{"formula": "a-InGaZnO4 model prepared by cooling at 270 K/ps", "case": "Ga atom (bonded to 4 O; to 5 O without the defect; 2.34 Å from the defect) at an O vacancy (charge 0; the missing O was bonded to 1 In, 2 Ga and 1 Zn; nearest metals In at 1.2 Å, Ga at 1.7 Å, Ga at 2.3 Å, Zn at 2.6 Å and In at 3.6 Å)", "xc": "r²SCAN", "remark": "not checked against measurements; a learned potential made the glass; with the core hole its sign may differ", "initial-state Ga 1s binding-energy shift (relative to its element's mean in the defect-free film) [eV]": 0.41, "initial-state Ga 1s binding-energy shift (relative to the same atom without the defect) [eV]": 0.51}
{"formula": "amorphous In-Ga oxide (In:Ga = 1:1)", "case": "Ga atom (bonded to 4 O; 2.87 Å from the defect) at interstitial H (charge +1; as a hydroxyl; nearest metals Ga at 2.4 Å, In at 2.6 Å, Ga at 2.9 Å, In at 3.0 Å and In at 3.2 Å)", "xc": "r²SCAN", "remark": "not checked against measurements; a learned potential made the glass; without the cell's charged background, about 0.2 eV higher per unit of positive charge; with the core hole its sign may differ", "initial-state Ga 1s binding-energy shift (relative to its element's mean in the defect-free film) [eV]": -0.25, "initial-state Ga 1s binding-energy shift (relative to the same atom without the defect) [eV]": 0.14}